{"compound": "cubic NiRu3", "space_group": "Pm-3m, #221", "method": "GGA-PBEsol", "alloy formation energy referenced to the Fm-3m phases of nickel and ruthenium [meV atom⁻¹]": 105.8, "Poisson's ratio (Voigt–Reuss–Hill average)": 0.275, "longitudinal sound speed in the polycrystalline material [km/s]": 6.723, "transverse elastic wave velocity in the polycrystal [km/s]": 3.748, "ΘD (elastic) [K]": 532.9}
{"compound": "orthorhombic MoW2O9", "space_group": "Cmmm, #65", "method": "r2SCAN meta-GGA", "remark": "doubtful", "conduction-band effective mass [mₑ]": 0.26}